First-principles data

- GaAs in F-43m, Mn on Ga's site at the coherent twin boundary on (111), a rotation twin, charge -1: r2SCAN (VASP) m_Mn at the fault-plane nearest site 4.22 Bohr magnetons, magnetic moment of Mn far from the fault 4.22 Bohr magnetons
- hexagonal Ti2AlN in P6_3/mmc, interstitial Mn (Mn_i): RPBE on r2SCAN geometries local magnetic moment on Mn 1.96 Bohr magnetons
- tetragonal W2N (ditungsten nitride) in I4_1/amd, diffusion of interstitial Mn: RPBE on r2SCAN geometries transition-state manganese magnetic moment 0 Bohr magnetons